DFT results

Q: What does HSEsol give for ScAlPb₄Nb₂O₁₂ in Amm2 (remark: doubtful: it includes the strain energy of another functional's geometry)?
A: The energy of mixing from ScPb2NbO6 and AlPb2NbO6 in the Pmm2 structure is -7.772 meV/atom.